Computed values

Sr3Ti3O8 (space group Cmmm), double counting: following, bands: r2scan, kelvin: 600, wavelength: 633 | r²SCAN+DMFT at 600 K with no U on the anions, paramagnetic | lowest DMFT plasmon energy Ep (most conductive polarization or polarization average): 1.88 eV
Na3Ti4O8 (space group R-3m), double counting: following, bands: r2scan, kelvin: 600, wavelength: 633 | r²SCAN+DMFT at 600 K with no U on the anions, paramagnetic | lowest DMFT plasmon energy Ep (most conductive polarization or polarization average): 1.71 eV
SrGd3Ti4O12 (space group Pm), double counting: following, bands: r2scan, kelvin: 600, wavelength: 5000 | r²SCAN+DMFT at 600 K with no U on the anions, paramagnetic | lowest DMFT plasmon energy Ep (most conductive polarization or polarization average): 1.18 eV
Mg4Ni6Ge2AsO16 (space group R3m), u: 7.9, double counting: following, bands: r2scan, kelvin: 600, wavelength: 5000 | r²SCAN+DMFT at 600 K with U = 7.9 eV and no U on the anions, paramagnetic | lowest DMFT plasmon energy Ep (most conductive polarization or polarization average): 1.31 eV
Ni2In3SnO8 (space group C2/m), double counting: following, bands: r2scan, kelvin: 600, wavelength: 5000 | r²SCAN+DMFT at 600 K with no U on the anions, paramagnetic | lowest DMFT plasmon energy Ep (most conductive polarization or polarization average): 1.36 eV
Sr4Ti4O11 (space group P4/mmm), double counting: following, bands: r2scan, kelvin: 600, wavelength: 633 | r²SCAN+DMFT at 600 K with no U on the anions, paramagnetic | lowest DMFT plasmon energy Ep (most conductive polarization or polarization average): 1.67 eV
Mg3AlHfTi3N8 (space group R-3m), double counting: following, bands: r2scan, kelvin: 600, wavelength: 5000 | r²SCAN+DMFT at 600 K with no U on the anions, paramagnetic | lowest DMFT plasmon energy Ep (most conductive polarization or polarization average): 1.18 eV